Crystal, Space group, Case, Theory, Volume per atom [Å³/atom]
orthorhombic CdGeO2Br2, Pmm2, pressurized to 6 GPa, LDA, 16.7
orthorhombic ordered Sn0.5Ge0.5Te, Pmn21, -, rev-vdW-DF2, 30.0
rhombohedral MgGeN2, R3m, -, PBE, 12.3
Cd2SSe, P-4m2, -, Stillinger-Weber (force field), 26.2